| crystal | symmetry | case | functional | computed lowest direct band-gap energy E_dir [eV] |
|---|---|---|---|---|
| zinc-blende SiGe | F-43m | +1.12% shear strain between [110] and [001] | GFN1-xTB (tight binding) | 1.828 |